Simulation summary

compound, case, functional, remark, isotropic part of the nitrogen-14 hyperfine tensor [MHz], ¹⁴N anisotropic hyperfine constant b (A∥ = a + 2b) [MHz]
w-AlN, "Cd substitutional on Al (Cd_Al), charge +1, spin 1, about C1 symmetry, nucleus: N with 3 Al at 1.85 to 1.90 Å and 1 Cd at 2.11 Å, 3.47 Å from the atom with the most spin", r²SCAN on HSE06 geometries, in a test radical the isotropic part was over 25% off the all-electron value, 6.74, 6.11